Calculated properties

CsSc3Zr4N8 (space group R-3m, no. 166) by r2SCAN+rVV10 → elongation of the equilibrium shape 1, share of the equilibrium shape on its main form of face 78 %, formation energy of a 5 nm particle -1.811 eV per atom, sphericity of the equilibrium shape 0.51
BaMg2Si2O7 (space group C2/c, no. 15) by DFT-r2SCAN → elongation of the equilibrium shape 1.1, flatness of the equilibrium shape 1.25, share of the equilibrium shape on its main form of face 27 %, mean surface energy of the equilibrium shape 1.04 J/m², formation energy of a 5 nm particle -3.034 eV per atom, sphericity of the equilibrium shape 0.92
BiTi8O7 (space group Cmmm, no. 65) by DFT-r2SCAN → elongation of the equilibrium shape 1.27, flatness of the equilibrium shape 1.28, share of the equilibrium shape on its main form of face 39 %, mean surface energy of the equilibrium shape 1.15 J/m², formation energy of a 5 nm particle -2.331 eV per atom
hexagonal YSi2 by r2SCAN+rVV10 → elongation of the equilibrium shape 1.09, flatness of the equilibrium shape 1, mean surface energy of the equilibrium shape 0.80 J/m², formation energy of a 5 nm particle -0.456 eV per atom, sphericity of the equilibrium shape 0.94, share of the equilibrium shape on {0001} 0.0 %